DFT results

formula, case, method, remark, thermochemical threshold energy at 0 K [eV]
the gas-phase dissociative ionization e⁻ + RuH2(CO)3 → RuH2(CO)2 + CO⁺ + 2 e⁻, -, ωB97M-V//ωB97X-D3(BJ), not checked against measurements, 15.69
dipolar dissociation (DD) channel e⁻ + MgI(NH2) → [NH2]⁻ + [MgI]⁺ + e⁻ (gas phase), -, CCSD(T)//ωB97X-D3(BJ), not checked against measurements, 10.26
gas-phase dissociative ionization e⁻ + SnMe3(CF3) → SnMe3 + CF3⁺ + 2 e⁻, -, r2SCAN-D4//ωB97X-D3(BJ), not checked against measurements, 11.91
gas-phase dissociative ionization e⁻ + Hdmpd → dmpd + H⁺ + 2 e⁻, "parent molecule: 2,4-dimethyl-1,3-pentadiene, dmpd: 2,4-dimethylpentadienyl radical", B2GP-PLYP-D3(BJ)//ωB97X-D3(BJ), this method's mean absolute error is over its lab check's limit; spin-contaminated, 17.14
gas-phase dissociative ionization e⁻ + AlMe2(CF3) → AlMe(CF3)⁺ (rearranged) + CH3 + 2 e⁻, -, B2GP-PLYP-D3(BJ)//ωB97X-D3(BJ), not checked against measurements, 9.26
gas-phase dissociative electron attachment e⁻ + ZrMeF2 → ZrMeF⁻ + F, -, ωB97M-V//ωB97X-D3(BJ), not checked against measurements, 6.09
the gas-phase dissociative electron attachment e⁻ + iPrCp → C8H10⁻ (SMILES CC(C)C1=CC=C[C]1) + H, parent molecule: isopropylcyclopentadienyl radical, B2GP-PLYP-D3(BJ)//ωB97X-D3(BJ), not checked against measurements, 3.07
gas-phase ion-pair formation e⁻ + Ge(CH2SiMe3)Cl3 → Ge(CH2SiMe3)Cl2⁺ + Cl⁻ + e⁻, -, PBE0-D3(BJ)//ωB97X-D3(BJ), not checked against measurements, 7.56